| compound | system | theory | remark | result |
|---|---|---|---|---|
| C-site P complexed with H in the vicinity of the interface between SiO2 and basal-plane 4H-SiC | 3.8 Å inside 4H-SiC from interface 1, SiO2/4H-SiC on the (0001) Si face | hybrid DFT (HSE06) | one site in one model; not checked against measurements | hydrogen binding energy (positive when bound, relative to the free atom) for a charge-conserving reaction at q = +1 -0.45 eV |
| V_O–H complex near the o-Hf0.5Zr0.5O2(100)/a-SiO2 interface | depth into orthorhombic Hf0.5Zr0.5O2 from interface 1: 5.9 Å | DFT (r2SCAN) | one site in one model; the passivant doesn't stay bonded at the defect; its depth differs with its charge; not checked against measurements | hydrogen binding energy (positive when bound, relative to the free atom) for a charge-conserving reaction at q = +2 1.34 eV |
| (V_N + H) near the interface of polar-oriented GaN with overlying SiO2 | at a depth of 3.9 Å in GaN, measured from interface 1 between its Ga face (0001) and SiO2 | HISS | one site in one model; not checked against measurements | hydrogen binding energy (positive when bound, relative to the free atom) for a charge-conserving reaction at q = +1 1.47 eV; hydrogen binding energy (positive when bound, relative to the free atom) for a charge-conserving reaction at q = 0 2.54 eV; energy cost of removing the bound H as a free atom with EF at the conduction band edge of GaN 1.89 eV |
| an N dangling bond (backed by two Si) with added H near the interface of Si3N4 on the polar faces of GaN | 2.7 Å into the amorphous Si3N4 from interface 1, the Ga face, (0001), of GaN against Si3N4 | hybrid DFT (HSE06) | one site in one model; the carrier is trapped on other atoms nearby; a lower structure may be missing; a form with H as a separate proton is probably lower; not checked against measurements | hydrogen binding energy (positive when bound, relative to the free atom) for a charge-conserving reaction at q = 0 4.91 eV |
| N on Si's site with added H near the interface of nitrided SiO2 on Si(001) | 7.6 Å into the Si from interface 1 | HISS | one site in one model; not checked against measurements | hydrogen binding energy (positive when bound, relative to the free atom) for a charge-conserving reaction at q = +1 2.35 eV |
| C in place of O with additional H near the interface of amorphous SiO2 atop amorphous InGaZnO4 in model 2 | 6.6 Å deep in a-InGaZnO4, measured from interface 1 | DFT (r2SCAN) | one site in one model; includes a wider rearrangement of the stack; the passivant doesn't stay bonded at the defect; not checked against measurements | hydrogen binding energy (positive when bound, relative to the free atom) for a charge-conserving reaction at q = 0 2.87 eV |
| O dangling bond (backed by three Hf) with added H near the interface of amorphous HfO2 on monolayer MoS2 | 1.5 Å deep in a-HfO2, measured from interface 2 | HSE06+D3(BJ) | one site in one model; a lower structure may be missing; not checked against measurements | hydrogen binding energy (positive when bound, relative to the free atom) for a charge-conserving reaction at q = 0 5.00 eV; passivation energy relative to a free H atom (positive for binding), mid-gap Fermi level of monolayer MoS2 4.30 eV; binding energy relative to a free H atom, positive if bound, Fermi level at the conduction-band bottom of 1L MoS2 3.24 eV |
| Mg on Ga's site with added H near the interface of Si3N4 on the polar faces of Al0.25Ga0.75N | cation-polar (0001) Al0.25Ga0.75N/Si3N4 interface #1, site 3.1 Å into Al0.25Ga0.75N | HISS | one site in one model; its depth differs with its charge; not checked against measurements | H binding energy Eb (free-atom reference, EF at the Al0.25Ga0.75N VBM, positive = bound) 6.02 eV; H binding energy Eb (free-atom reference, positive if bound, EF at Al0.25Ga0.75N midgap) 3.72 eV; energy cost of removing the bound H as a free atom with EF at the conduction band edge of Al0.25Ga0.75N 1.42 eV |